1. TiN(100) (clean surface), reaction AlHMe2 → C2H6Al* + H* (by C-H scission, on the surface's metal atoms; AlHMe2 = hydridodimethylaluminium) at a full inhibitor layer of butanethiol (bound by BuSH → C4H9S* + ½ H2; 5.6 per nm²), less one molecule per cell,, 1.78 nm² cell, gas at 10 Pa: transition-state theory on rev-vdW-DF2//r2SCAN+rVV10 (remark: not checked against measurements; from a constrained structure, not a true saddle; the inhibitors move aside, over an unknown barrier; the reference layer relaxed to a lower form; with estimated vibrations) Arrhenius activation energy of the surface reaction starting from the adsorbed state at 250 °C 1.23 eV, common logarithm of the forward reaction rate coefficient (per second, from the adsorbed state) at 250 °C 1.3, log10 of the fraction of impinging molecules that react at 250 °C -9.7
2. amorphous SiO2 surface bearing 4.1 OH groups per nm², reaction O-H* + Mo(NMe2)4 → O-Mo(NMe2)3* + HNMe2 (Mo(NMe2)4 = tetrakis(dimethylamido)molybdenum) at a full inhibitor layer of bis(dimethylamino)dimethylsilane (bound by SiMe2(NMe2)2 + H* → SiC4H12N* + C2H7N; 2.1 per nm²), less one molecule per cell,, 1.45 nm² cell, gas at 10 Pa: transition-state theory on optB88-vdW//r2SCAN+rVV10 (remark: not checked against measurements; one patch of a glass that a learned potential made; the reference layer relaxed to a lower form; the slab has a lower form; with estimated vibrations) Arrhenius activation energy of the surface reaction starting from the adsorbed state at 250 °C 0.41 eV, common logarithm of the forward reaction rate coefficient (per second, from the adsorbed state) at 250 °C 7.1, common logarithm of the rate coefficient for the reverse process (per second) at 250 °C 7.7, log10 of the fraction of impinging molecules that react at 250 °C -2.9
3. (-111) facet of monoclinic HfO2 bearing 2.3 terminal and 2.3 bridging hydroxyl (OH) groups per square nanometer, reaction O-H* + RuCp2 → O-Ru(C5H5)* + CpH (RuCp2 = bis(cyclopentadienyl)ruthenium), 1.31 nm² cell, gas at 10 Pa: transition-state theory on rev-vdW-DF2//r2SCAN+rVV10 (remark: this method missed its lab check on sticking probabilities; the reference surface relaxed to a lower form) Arrhenius activation energy of the surface reaction starting from the adsorbed state at 250 °C 1.76 eV, common logarithm of the forward reaction rate coefficient (per second, from the adsorbed state) at 250 °C -4.9, common logarithm of the rate coefficient for the reverse process (per second) at 250 °C 9.7, log10 of the fraction of impinging molecules that react at 250 °C -16.0
4. W(110) (clean surface), reaction [C2H6N]* + WF6 → F* + [C2H6N]WF5 at a full inhibitor layer of bis(dimethylamino)dimethylsilane (bound by SiMe2(NMe2)2 → SiC4H12N* + C2H6N*; 1.3 per nm²), 1.48 nm² cell, gas at 10 Pa: transition-state theory on optB88-vdW//r2SCAN+rVV10 (remark: not checked against measurements; a lower path may exist; an unconfirmed saddle; other bonds change too; with estimated vibrations) Arrhenius activation energy of the surface reaction starting from the adsorbed state at 400 °C 0.36 eV, common logarithm of the forward reaction rate coefficient (per second, from the adsorbed state) at 400 °C 10.6, common logarithm of the rate coefficient for the reverse process (per second) at 400 °C 10.2, log10 of the fraction of impinging molecules that react at 400 °C -3.1
5. Cu(111) (clean surface), reaction Ru(C6H6)(chd) → C12H13Ru* + H* (by C-H scission; Ru(C6H6)(chd) = (benzene)(1,3-cyclohexadiene)ruthenium) at a full inhibitor layer of butanethiol (bound by BuSH → C4H9S* + ½ H2; 6.1 per nm²), 1.48 nm² cell, gas at 10 Pa: transition-state theory on optB88-vdW//r2SCAN+rVV10 (remark: not checked against measurements; a surface atom is drawn up, over an unknown barrier; from a constrained structure, not a true saddle; with estimated vibrations) Arrhenius activation energy of the surface reaction starting from the adsorbed state at 250 °C 4.21 eV, common logarithm of the forward reaction rate coefficient (per second, from the adsorbed state) at 250 °C -27.1, log10 of the fraction of impinging molecules that react at 250 °C -40.9
6. Ru(0001) (clean surface), reaction Ru(acac)3 → C15H20O6Ru* + H* (by C-H scission; Ru(acac)3 = tris(acetylacetonato)ruthenium) at a full inhibitor layer of butanethiol (bound by BuSH → C4H9S* + ½ H2; 5.7 per nm²), less one molecule per cell,, 1.57 nm² cell, gas at 10 Pa: transition-state theory on rev-vdW-DF2//r2SCAN+rVV10 (remark: not checked against measurements; with estimated vibrations) Arrhenius activation energy of the surface reaction starting from the adsorbed state at 250 °C 1.58 eV, common logarithm of the forward reaction rate coefficient (per second, from the adsorbed state) at 250 °C -6.2, log10 of the fraction of impinging molecules that react at 250 °C -19.1
7. amorphous Al2O3 surface bearing 7.2 OH groups per nm², reaction O-H* + InCp → O-In* + CpH (InCp = (cyclopentadienyl)indium) at a full inhibitor layer of (dimethylamino)trimethylsilane (bound by SiMe3(NMe2) + H* → SiC3H9* + C2H7N; 2.7 per nm²), 1.11 nm² cell, gas at 10 Pa: transition-state theory on r2SCAN+rVV10 (remark: not checked against measurements; one patch of a glass that a learned potential made; the slab has a lower form; with estimated vibrations) Arrhenius activation energy of the surface reaction starting from the adsorbed state at 250 °C 0.83 eV, log10(ν / s⁻¹) of the reaction out of the adsorbed state at 250 °C 12.5, common logarithm of the forward reaction rate coefficient (per second, from the adsorbed state) at 250 °C 4.5, common logarithm of the rate coefficient for the reverse process (per second) at 250 °C 3.5, log10 of the fraction of impinging molecules that react at 250 °C -7.0
8. non-crystalline Si3N4 with 4.3 surface NH2 and 4.3 surface NH per square nanometer, reaction [C8H17O3P]H* + Hf(NMe2)4 → [C8H17O3P]Hf(NMe2)3* + HNMe2 (Hf(NMe2)4 = tetrakis(dimethylamido)hafnium) at a full inhibitor layer of octylphosphonic acid (bound by OctPO3H2 + NH2* → PC8H18O3* + NH3; 4.3 per nm²), less one molecule per cell,, 1.16 nm² cell, gas at 10 Pa: transition-state theory on ωB97M-V//r2SCAN+rVV10 (remark: not checked against measurements; from a constrained structure, not a true saddle; its edge-sharing tetrahedra may be unusually reactive; one patch of a glass that a learned potential made; the reference layer relaxed to a lower form; the slab has a lower form; with estimated vibrations) Arrhenius activation energy of the surface reaction starting from the adsorbed state at 250 °C 0.97 eV, common logarithm of the forward reaction rate coefficient (per second, from the adsorbed state) at 250 °C -0.8, common logarithm of the rate coefficient for the reverse process (per second) at 250 °C 1.7, log10 of the fraction of impinging molecules that react at 250 °C -13.6